First-principles data

AgCo2SbTe4 in I-42m by LDA → calculated VBM–CBM gap 0.0 eV
ZrMnZn3Hg in R3m, +2.4% uniaxial strain along [0001], other dimensions held by PBEsol+DMFT → calculated VBM–CBM gap 0.0 eV
Pb3GeSe4 in I4/mmm by evGW@r2SCAN → calculated VBM–CBM gap 0.6 eV
MgSc2SnO6 (magnesium scandium tin oxide) in P-6m2 by r2SCAN0 → calculated VBM–CBM gap 3.6 eV
ZrTiSe4 (zirconium titanium selenide) in P2/m, (001) biaxial strain, ε = -1% by LDA → calculated VBM–CBM gap 0.0 eV
C3H6N8O6 in P-1 by HSE06+D3(BJ) → calculated VBM–CBM gap 3.4 eV
Cs4Mg2Cd2Sb3As in Fmm2, 2 GPa by MS-B86bl → calculated VBM–CBM gap 0.5 eV
Bi2O2ClBr, freestanding sheet, both in-plane lattice constants changed by +1% by PBEsol → calculated VBM–CBM gap 2.4 eV
Ca-Pb-Al compound Ca5Pb4Al in P4/mmm, 0.5 GPa by r2SCAN+rVV10 → calculated VBM–CBM gap 0.0 eV
SnPt2SSe5 in P3m1 by LDA (remark: doubtful: the gap is so narrow that the bands may be crossed or inverted) → calculated VBM–CBM gap 0.1 eV
SrBi2O4 (strontium bismuth oxide) in C2/m, (100) biaxial strain, ε = -3% by BLYP+D3 → calculated VBM–CBM gap 2.9 eV
FeSn2 in I4/mcm, +3% shear strain between [100] and [001] by r²SCAN → calculated VBM–CBM gap 0.0 eV
La8Al2Sb2SeS3 in C2/m by r²SCAN → calculated VBM–CBM gap 0.0 eV
Ti3VO8 (titanium vanadium oxide) in Immm by HSE06 → calculated VBM–CBM gap 2.3 eV
Mg5ZnSSe5 in R3 by evGW0@r2SCAN → calculated VBM–CBM gap 4.4 eV
Li-Zr-Pd-Al compound LiZrPdAl in F-43m by HSE06 → calculated VBM–CBM gap 1.1 eV
Zn-Bi compound ZnBi2 in P-3m1, applied [1-100]–[0001] shear of +1.8% by HSE06 → calculated VBM–CBM gap 0.0 eV
Cs3TaO4 in I-42m by HSE06 → calculated VBM–CBM gap 4.5 eV
LiAlSiGeO6 in P2, (010) biaxial strain, ε = -0.5% by PBE0 → calculated VBM–CBM gap 7.0 eV
C22H24S2 in P-1, 3 GPa by M08-SO → calculated VBM–CBM gap 5.4 eV
Au2CuAlTe4 (gold copper aluminum telluride) in Aem2 by HSE03 → calculated VBM–CBM gap 0.0 eV
Ni-Pt-Al compound Ni2PtAl3 in P3m1, +1% (10-10) biaxial strain, out-of-plane dimension fixed by HLE17 → calculated VBM–CBM gap 0.0 eV
CaCuAsF in P4/nmm, +0.5% uniaxial strain parallel to [100] by HSE06 → calculated VBM–CBM gap 0.0 eV
Hg5Al2 in I4/mmm, at 2.5 GPa by rSCAN → calculated VBM–CBM gap 0.0 eV
Nb-W-Mo compound Nb3W6Mo2 in C2/m, same cell size and shape as V3W6Mo2 by r²SCAN → calculated VBM–CBM gap 0.0 eV
Ba2Pt2Pd2As3 (barium platinum palladium arsenide) in I-4m2 by HSE12s → calculated VBM–CBM gap 0.0 eV
Sc-Zr-In compound ScZr2In3 in Cmmm by MGGAC → calculated VBM–CBM gap 0.0 eV
Ce2GeCl2 in P-3m1, at 2 GPa by PBEsol+SOC → calculated VBM–CBM gap 0.0 eV
LiMgPtAs (lithium magnesium platinum arsenide) in F-43m by HSE06 → calculated VBM–CBM gap 0.0 eV
Sr-Ag-Zn compound SrAg4Zn in P-6m2, +3% (0001) biaxial strain, out-of-plane dimension fixed by r²SCAN → calculated VBM–CBM gap 0.0 eV
rhombohedral BiAlO3 in R3c, -1% biaxial strain in the (10-10) plane by evGW0@PBEsol (remark: doubtful: the step to a band edge, which was taken from another method's bands, may not hold here) → calculated VBM–CBM gap 3.9 eV
CS2 in Cmce by HISS → calculated VBM–CBM gap 4.6 eV